dissociation of adsorbed HCOOH into adsorbed COOH and H on C$_2$H$_5$-precovered Ru(10-15) (5.9 C$_2$H$_5$ per nm²), 1.35 nm² cell by rev-vdW-DF2 (remark: this method missed its lab check on clean surfaces' barriers; the layer rearranges into a higher form than its reference, and a lower one may exist; the layer has a lower arrangement that the search missed; the search may have missed a lower arrangement of the layer) → activation energy (E$_a$) relative to the adsorbed reactant state 0.70 eV